Computed values

## Ba2Cu3O4Br2 [C2/m]
r2SCAN+rVV10 results
remark: the magnetic order is undecided
maximum local magnetic moment: 0.57 μB
saturation magnetic polarisation J<sub>s</sub>: 0.05 T

## Ni<sub>4</sub>O<sub>5</sub> [C2/m, #12]
DFT (r2SCAN) results
maximum local magnetic moment: 1.76 μB
saturation magnetic polarisation J<sub>s</sub>: 0.27 T
absolute value of the spin polarization at E<sub>F</sub>: 99 %
min(E<sub>non</sub>-FM) − E<sub>FM</sub>: -143 meV per magnetic atom

## NaCrP<sub>2</sub>S<sub>6</sub> [Fdd2, #43]
DFT (r2SCAN) results
maximum local magnetic moment: 2.75 μB
saturation magnetic polarisation J<sub>s</sub>: 0.15 T
min(E<sub>non</sub>-FM) − E<sub>FM</sub>: 2 meV per magnetic atom

## CuFe<sub>2</sub>O<sub>4</sub> [R3m, #160]
DFT (r2SCAN) results
maximum local magnetic moment: 3.84 μB
saturation magnetic polarisation J<sub>s</sub>: 0.96 T
absolute value of the spin polarization at E<sub>F</sub>: 67 %
min(E<sub>non</sub>-FM) − E<sub>FM</sub>: -129 meV per magnetic atom
lab value: CuFe2O4 (phase not stated): saturation magnetisation 0.17 T (saturation)

## Li2Mn2OS2 [Cmce]
DFT (r2SCAN) results
maximum local magnetic moment: 3.92 μB
saturation magnetic polarisation J<sub>s</sub>: 0.00 T
min(E<sub>non</sub>-FM) − E<sub>FM</sub>: -164 meV per magnetic atom

## Lu<sub>2</sub>Fe<sub>14</sub>Co<sub>3</sub> [R-3m, #166]
DFT (r2SCAN) results
maximum local magnetic moment: 2.95 μB
saturation magnetic polarisation J<sub>s</sub>: 1.91 T
absolute value of the spin polarization at E<sub>F</sub>: 46 %
min(E<sub>non</sub>-FM) − E<sub>FM</sub>: 134 meV per magnetic atom

## RbMnF<sub>4</sub> [R-3, #148]
r2SCAN+U results
maximum local magnetic moment: 3.23 μB
saturation magnetic polarisation J<sub>s</sub>: 0.48 T
min(E<sub>non</sub>-FM) − E<sub>FM</sub>: 9.8 meV per magnetic atom
lab value: RbMnF4 (phase not stated): ordered moment 2.97 μB (for Mn, 1.5 K, neutron powder diffraction)

## CdNi<sub>2</sub>O<sub>4</sub> [Imma, #74]
r2SCAN+U results
maximum local magnetic moment: 1.45 μB
saturation magnetic polarisation J<sub>s</sub>: 0.30 T
absolute value of the spin polarization at E<sub>F</sub>: 100 %
min(E<sub>non</sub>-FM) − E<sub>FM</sub>: 12 meV per magnetic atom

## NiNbO4 [C2/m]
r2SCAN+U results
maximum local magnetic moment: 1.12 μB

## CoSO<sub>3</sub>·H<sub>2</sub>O [P2<sub>1</sub>/c, #14]
r2SCAN+rVV10 results
maximum local magnetic moment: 2.56 μB
saturation magnetic polarisation J<sub>s</sub>: 0.00 T
min(E<sub>non</sub>-FM) − E<sub>FM</sub>: -7 meV per magnetic atom

## monoclinic Ca2TiReO6 [P2_1/c, monoclinic]
DFT (r2SCAN) results
maximum local magnetic moment: 1.17 μB
min(E<sub>non</sub>-FM) − E<sub>FM</sub>: -342.6 meV per magnetic atom

## Na<sub>4</sub>EuSi<sub>2</sub>Se<sub>6</sub> [C2, #5]
DFT-PBE results
maximum local magnetic moment: 6.84 μB
saturation magnetic polarisation J<sub>s</sub>: 0.24 T
min(E<sub>non</sub>-FM) − E<sub>FM</sub>: 0.0 meV per magnetic atom

## KFePdF<sub>6</sub> [Pmna, #53]
r2SCANh results
maximum local magnetic moment: 4.04 μB
saturation magnetic polarisation J<sub>s</sub>: 0.00 T
min(E<sub>non</sub>-FM) − E<sub>FM</sub>: -130 meV per magnetic atom

## KCr<sub>3</sub>S<sub>5</sub> [C2/m, #12]
DFT (r2SCAN) results
remark: the magnetic order is undecided
maximum local magnetic moment: 2.77 μB
saturation magnetic polarisation J<sub>s</sub>: 0.00 T
min(E<sub>non</sub>-FM) − E<sub>FM</sub>: -16 meV per magnetic atom

## Rb<sub>2</sub>CoPdCl<sub>6</sub> [P4/mmm, #123]
r2SCAN+U+rVV10 results
maximum local magnetic moment: 2.61 μB
saturation magnetic polarisation J<sub>s</sub>: 0.00 T
min(E<sub>non</sub>-FM) − E<sub>FM</sub>: -91 meV per magnetic atom

## MnFe<sub>2</sub>SiN<sub>4</sub> [P222<sub>1</sub>, #17]
DFT (r2SCAN) results
maximum local magnetic moment: 3.33 μB
saturation magnetic polarisation J<sub>s</sub>: 0.00 T
absolute value of the spin polarization at E<sub>F</sub>: 0.0 %